Computed values

We ran r2SCAN meta-GGA on Ti₃Co₂Cu₂Sb₄ in R3m, #160 and found that its G is 51 GPa and its modulus of elasticity is 132 GPa.